Ag3V4O12 (P1) was studied in r2SCAN+U+rVV10, where its volume per atom equals 12.5 Å^3/atom.
HfTa2Te6 (C2/m) was studied in r2SCAN+D4, where its heat of formation equals -0.58 eV per atom.
Within DFT (r2SCAN), orthorhombic La$_{3}$IrGe$_{2}$ (Pnma) is found to have a volume per atom of 26.8 Å^3/atom.
monoclinic In$_{2}$SiI$_{8}$ (C2/m) was studied in r2SCAN+rVV10, where its heat of formation equals -0.42 eV per atom.
Sn4(CO3)Cl6·H2O (P21/m) was studied in r2SCAN+rVV10, where its volume per atom equals 19.0 Å^3/atom.
tetragonal ZnSiBi$_{2}$(110) surface (I$\bar{4}$2d) was studied in DFT (r2SCAN), where its electron work function equals 4.33 eV.
Interstitial C in cubic perovskite SrTaO3 (Pm-3m) was studied in DFT (r2SCAN), where its C binding energy (one added atom) equals -2.01 eV, its ΔV on adding one C atom equals -7.1 Å³ and its change in total magnetization of the cell upon insertion of one C atom equals 0.00 μ_B.
rock-salt ThN (Fm$\bar{3}$m) was studied in DFT (r2SCAN), where its net magnetization equals 0.00 μ_B/atom.
orthorhombic TaCoNi$_{2}$ (Amm2) was studied in DFT (r2SCAN), where its heat of formation equals -0.26 eV per atom.
NaCu4Sb2 (C2/m) (no spin) was studied in DFT (r2SCAN), where its ρ$_{calc}$ equals 6.56 g/cm³, its cohesive energy of the solid equals 3.23 eV per atom and its electronic DOS g(E$_{F}$) equals 0.263 per eV per atom.
Within LDA against the same mixture relaxed again, Ba2Pd5Au12 (R-3m) (compare: mixture) is found to have a formation energy with respect to competing phases (LDA) of 11 meV/atom.
Al on Ti's site in TiNF (Pmmn) was studied in the study of a defect (r2SCAN+rVV10, against HSE06's band edges), where its formation energy of the dopant with the Fermi level at midgap equals 2.29 eV.